Calculated properties

- AlCp adsorbed on Al/Sc-terminated Al3Sc(111): detailed balance with unit sticking on rev-vdW-DF2 (remark: this method missed its lab check on binding energies) log10 of the desorption rate constant in s⁻¹ (200 °C) -1.5, log10 of the desorption rate constant in s⁻¹ (300 °C) 1.5, log10 of the desorption rate constant in s⁻¹ (400 °C) 3.5
- MoBr3(ads) on Mo(321): detailed balance with unit sticking on r2SCAN+rVV10//rev-vdW-DF2 (remark: the same calculation in rev-vdW-DF2 missed its lab check on binding energies; some starts fell apart, so it may be short-lived) log10 of the desorption rate constant in s⁻¹ (200 °C) -45.5, log10 of the desorption rate constant in s⁻¹ (300 °C) -34.4, log10 of the desorption rate constant in s⁻¹ (400 °C) -26.7
- POF3(ads) on Ru(0001): detailed balance with unit sticking on rev-vdW-DF2 (remark: this method missed its lab check on binding energies; some starts fell apart, so it may be short-lived) log10 of the desorption rate constant in s⁻¹ (200 °C) 6.8, log10 of the desorption rate constant in s⁻¹ (300 °C) 8.4, log10 of the desorption rate constant in s⁻¹ (400 °C) 9.5
- Co(Me-amd)2 adsorbed on Si-terminated CoSi2(111), Me-amd: N,N'-dimethylacetamidinate: detailed balance with unit sticking on RPBE//rev-vdW-DF2 (remark: the same calculation in rev-vdW-DF2 missed its lab check on binding energies) log10 of the desorption rate constant in s⁻¹ (200 °C) 5.5, log10 of the desorption rate constant in s⁻¹ (300 °C) 8.6, log10 of the desorption rate constant in s⁻¹ (400 °C) 10.7
- SiH3N(CH3)2* on the Si-terminated hexagonal MoSi2(10-11) surface: detailed balance with unit sticking on rev-vdW-DF2 (remark: this method missed its lab check on binding energies) log10 of the desorption rate constant in s⁻¹ (200 °C) 10.7, log10 of the desorption rate constant in s⁻¹ (300 °C) 11.8, log10 of the desorption rate constant in s⁻¹ (400 °C) 12.6
- Al(CH3)2F adsorbate on Al-terminated γ-TiAl (110): detailed balance with unit sticking on optB88-vdW//rev-vdW-DF2 (remark: the same calculation in rev-vdW-DF2 missed its lab check on binding energies) log10 of the desorption rate constant in s⁻¹ (200 °C) 4.0, log10 of the desorption rate constant in s⁻¹ (300 °C) 6.4, log10 of the desorption rate constant in s⁻¹ (400 °C) 8.1
- SiF3N(CH3)2(ads) on HfSi(210) (Si-term., b < c < a): detailed balance with unit sticking on r2SCAN+rVV10//rev-vdW-DF2 (remark: the same calculation in rev-vdW-DF2 missed its lab check on binding energies) log10 of the desorption rate constant in s⁻¹ (200 °C) 7.6, log10 of the desorption rate constant in s⁻¹ (300 °C) 9.3, log10 of the desorption rate constant in s⁻¹ (400 °C) 10.6
- AlFI2 adsorbed on RhAl(110) exposing both Al and Rh atoms: detailed balance with unit sticking on optB88-vdW//rev-vdW-DF2 (remark: the same calculation in rev-vdW-DF2 missed its lab check on binding energies; a bond is so stretched that an adsorbate may be little more than its pieces; some starts fell apart, so it may be short-lived) log10 of the desorption rate constant in s⁻¹ (200 °C) -14.2, log10 of the desorption rate constant in s⁻¹ (300 °C) -8.8, log10 of the desorption rate constant in s⁻¹ (400 °C) -5.1
- SiHI3 surface species on a Mo3Si(110) slab with silicon termination: detailed balance with unit sticking on r2SCAN+rVV10//rev-vdW-DF2 (remark: the same calculation in rev-vdW-DF2 missed its lab check on binding energies) log10 of the desorption rate constant in s⁻¹ (200 °C) -5.7, log10 of the desorption rate constant in s⁻¹ (300 °C) -1.8, log10 of the desorption rate constant in s⁻¹ (400 °C) 1.0
- SiI3OCH(CH2N(CH3)2)(CH3) adsorbed on Ni/Si-terminated NiSi(111): detailed balance with unit sticking on r2SCAN+rVV10//rev-vdW-DF2 (remark: the same calculation in rev-vdW-DF2 missed its lab check on binding energies) log10 of the desorption rate constant in s⁻¹ (200 °C) -0.2, log10 of the desorption rate constant in s⁻¹ (300 °C) 3.3, log10 of the desorption rate constant in s⁻¹ (400 °C) 5.7
- CH2CHCHCCCH2 adsorbed on IrAl(110) exposing both Al and Ir atoms: detailed balance with unit sticking on optB88-vdW//rev-vdW-DF2 (remark: the same calculation in rev-vdW-DF2 missed its lab check on binding energies) log10 of the desorption rate constant in s⁻¹ (200 °C) -11.7, log10 of the desorption rate constant in s⁻¹ (300 °C) -6.1, log10 of the desorption rate constant in s⁻¹ (400 °C) -2.2
- Al(CH3CH(CH2)CH3)2Br surface species on the Al-terminated (110) facet of Al3Ta: detailed balance with unit sticking on r2SCAN+rVV10//rev-vdW-DF2 (remark: the same calculation in rev-vdW-DF2 missed its lab check on binding energies; some starts fell apart, so it may be short-lived) log10 of the desorption rate constant in s⁻¹ (200 °C) -0.3, log10 of the desorption rate constant in s⁻¹ (300 °C) 3.0, log10 of the desorption rate constant in s⁻¹ (400 °C) 5.4
- SiH3F adsorbed on Si-terminated C49-TiSi2(021) (axes a < c < b): detailed balance with unit sticking on optB88-vdW//rev-vdW-DF2 (remark: the same calculation in rev-vdW-DF2 missed its lab check on binding energies) log10 of the desorption rate constant in s⁻¹ (200 °C) 12.4, log10 of the desorption rate constant in s⁻¹ (300 °C) 12.9, log10 of the desorption rate constant in s⁻¹ (400 °C) 13.2
- NbCl3 surface species on a NbSi2(10-12) slab with silicon termination: detailed balance with unit sticking on optB88-vdW//rev-vdW-DF2 (remark: the same calculation in rev-vdW-DF2 missed its lab check on binding energies; the surface itself rearranges) log10 of the desorption rate constant in s⁻¹ (200 °C) -25.1, log10 of the desorption rate constant in s⁻¹ (300 °C) -17.4, log10 of the desorption rate constant in s⁻¹ (400 °C) -12.1
- CH2CHCHO(ads) on Cu(111): detailed balance with unit sticking on r2SCAN+rVV10//rev-vdW-DF2 (remark: the same calculation in rev-vdW-DF2 missed its lab check on binding energies) log10 of the desorption rate constant in s⁻¹ (200 °C) 4.4, log10 of the desorption rate constant in s⁻¹ (300 °C) 6.7, log10 of the desorption rate constant in s⁻¹ (400 °C) 8.3
- N2H4 adsorbed on Mo/N-terminated β-Mo2N(001): detailed balance with unit sticking on optB88-vdW//rev-vdW-DF2 (remark: the same calculation in rev-vdW-DF2 missed its lab check on binding energies) log10 of the desorption rate constant in s⁻¹ (200 °C) -0.9, log10 of the desorption rate constant in s⁻¹ (300 °C) 2.2, log10 of the desorption rate constant in s⁻¹ (400 °C) 4.4
- CH2NH adsorbate on IrSi(011) with Si termination, indexed with axes b < a < c: detailed balance with unit sticking on rev-vdW-DF2 (remark: this method missed its lab check on binding energies) log10 of the desorption rate constant in s⁻¹ (200 °C) 0.9, log10 of the desorption rate constant in s⁻¹ (300 °C) 3.8, log10 of the desorption rate constant in s⁻¹ (400 °C) 5.9
- Al(CH3)2Cl(ads) on Rh(211): detailed balance with unit sticking on RPBE//rev-vdW-DF2 (remark: the same calculation in rev-vdW-DF2 missed its lab check on binding energies; some starts fell apart, so it may be short-lived) log10 of the desorption rate constant in s⁻¹ (200 °C) 3.2, log10 of the desorption rate constant in s⁻¹ (300 °C) 5.6, log10 of the desorption rate constant in s⁻¹ (400 °C) 7.2
- TaH3Cp2 adsorbed on Si-terminated TaSi2(10-12): detailed balance with unit sticking on rev-vdW-DF2 (remark: this method missed its lab check on binding energies) log10 of the desorption rate constant in s⁻¹ (200 °C) 3.5, log10 of the desorption rate constant in s⁻¹ (300 °C) 6.0, log10 of the desorption rate constant in s⁻¹ (400 °C) 7.6
- N2 adsorbed on HfN(100) exposing both Hf and N atoms: detailed balance with unit sticking on optB88-vdW//rev-vdW-DF2 (remark: the same calculation in rev-vdW-DF2 missed its lab check on binding energies; the program warned about an electronic state) log10 of the desorption rate constant in s⁻¹ (200 °C) 7.4, log10 of the desorption rate constant in s⁻¹ (300 °C) 8.7, log10 of the desorption rate constant in s⁻¹ (400 °C) 9.5
- NHNH(ads) on W(110): detailed balance with unit sticking on rev-vdW-DF2 (remark: this method missed its lab check on binding energies) log10 of the desorption rate constant in s⁻¹ (200 °C) -23.1, log10 of the desorption rate constant in s⁻¹ (300 °C) -16.1, log10 of the desorption rate constant in s⁻¹ (400 °C) -11.1